Q: What does RPA@r²SCAN give for BiInAu2 [P-6m2]?
A: The energy of mixing from AuBi and AuIn in the P63/mmc structure is 2.556 meV/atom.